Simulation summary

compound, space group, functional, plasma frequency ω_p [eV], root mean square (RMS) electron velocity on the Fermi surface [×10⁵ m/s], ρλ [×10⁻¹⁶ Ω m²], lowest Drude plasma frequency [eV], largest intraband plasma frequency [eV], ρ × λ (best axis) [×10⁻¹⁶ Ω m²]
Y7Pd2Zn, P4/mbm, r²SCAN, 1.97, 1.87, 26.1, 1.61, 2.55, 17.2
SrCu2Bi2, P21/m, r2SCAN+rVV10, 4.30, 7.52, 22.2, 2.35, 4.99, 16.2
Zr2AlSb3, P-4m2, r²SCAN, 3.72, 6.11, 23.2, 1.52, 4.43, 16.4
Y2Pt3Zn5, Cmc21, r²SCAN, 3.27, 4.29, 21.2, 1.93, 4.54, 11.4
Cu5O4(PO4)2, P21/c, r²SCAN, 0.64, 1.37, 180, 0.25, 1.01, 78.2
RuRh3Ga4, P4/mmm, r²SCAN, 4.88, 7.47, 18.9, 4.87, 4.89, 17.5
SrCa3Zn2, P4mm, r²SCAN, 4.05, 5.06, 17.4, 3.88, 4.13, 16.7
Ba3PdAg3, C2/m, r²SCAN, 2.83, 4.16, 27.1, 2.35, 3.21, 22.7
tantalum nickel sulfide, Cmcm, r2SCAN+rVV10, 0.61, 1.69, 251, 0.11, 0.98, 102
Ca2IrCuAl4, Amm2, r²SCAN, 4.16, 5.88, 17.7, 3.44, 5.04, 12.8
SrNiRhAs2, I-4m2, r²SCAN, 4.20, 4.22, 12.3, 3.03, 4.68, 9.67
La8PtAs3Te4, R-3m, r2SCAN+rVV10, 1.99, 3.62, 49.6, 1.96, 2.05, 45.4